| formula | functional | remark | barrier height from the separately adsorbed reactants [eV] |
|---|---|---|---|
| CCHCHCHCC + O → CCHCCHCC + OH reaction with all species adsorbed on Ru(101̄5) | RPBE//rev-vdW-DF2 | the barrier may be too low, as DFT didn't follow the whole path; the barrier may be far too high, as the path may not begin at the reactant's lowest pose | 2.58 |
| CH₂CHC(C)O + O → CHCHC(C)O + OH reaction with all species adsorbed on Mo(321) | RPBE//rev-vdW-DF2 | - | 1.53 |
| HCOOH + Cl → HCOO + HCl reaction with all species adsorbed on Rh(211) | r2SCAN+rVV10//rev-vdW-DF2 | the same calculation in rev-vdW-DF2 missed its lab check; freeing the products takes more than this barrier; the slab's lower magnetic state isn't used; a reactant or product has no intact minimum | 0.92 |
| CH₂CHCCH₂ + O → CH₂CHCCH + OH reaction with all species adsorbed on Ir(211) | RPBE//rev-vdW-DF2 | a much lower path may exist | 2.15 |